First-principles data

WC run on YLu3B4 (space group Cm) (remark: doubtful: it includes the strain energy of another functional's geometry) finished: enthalpy of mixing ΔH_mix from the Cmcm end members YB and LuB = 4.590 meV per atom